compound & space group & method & lowest optical phonon at the zone centre (negative if imaginary) [cm⁻¹] \\
\hline
In4PBi3 & P-43m & optB88-vdW & 15.76 \\